Computed values

| compound | symmetry | case | method | EA [eV] |
|---|---|---|---|---|
| (0 0 1)-oriented NbLa₃O₇ surface | Cmcm | La₂O₃ termination above 2 O, from the bulk band edges | HSE06 hybrid DFT | 0.52 |